| Crystal | Space group | System | Method | Remark | Result | experiment |
|---|---|---|---|---|---|---|
| ScCd2BiO6 | No. 146 | - | r2SCAN+D3(BJ)-ATM | - | directionally averaged hole effective mass (harmonic mean) 2.641 mₑ | - |
| Ba2Pt2SnSbGe4 | No. 38 | - | hybrid DFT (HSE06) | doubtful: the average over energy may be far from the value at the Fermi level itself, and can even change the other way | D(E) averaged from about 0.4 eV below to about 0.4 eV above EF 0.287 states/eV per atom | - |
| ordered Ba0.5Ca0.5PAs | No. 2 | - | MACE-MPA-0 (machine-learned potential) | - | transverse elastic wave velocity in the polycrystal 2.043 km s⁻¹; elastic Debye temperature θD 231.1 K | - |
| Sr4PbTeSe4 | No. 87 | - | hybrid DFT (HSE06) | - | calculated VBM–CBM gap 2.3 eV | - |
| BaGa2O4 | No. 40 | - | MACE-MPA-0 (machine-learned potential) | - | G_VRH 32.93 GPa; VRH Young's modulus 85.69 GPa; maximum zone-centre phonon frequency ω_max of the modelled cell 739.5 cm⁻¹; νH 0.301; polycrystalline longitudinal sound velocity 4.867 km s⁻¹; transverse elastic wave velocity in the polycrystal 2.595 km s⁻¹ | - |
| D022 TaAl3 | I4/mmm | +2% biaxial strain in the (001) plane | MACE-MPA-0 (machine-learned potential) | without LO-TO splitting | ω_max(Γ) 326 cm⁻¹ | - |
| BeCd3Te2Se2 | Cmm2 | - | DFT (r2SCAN) | - | ΔEf -0.6 eV atom⁻¹ | - |
| AgBiS2 | No. 115 | - | r2SCAN+SOC | - | ΔEf -0.1 eV atom⁻¹ | AgBiS2 (phase not stated): formation enthalpy = -0.3073 eV/atom (298 K, EMF) |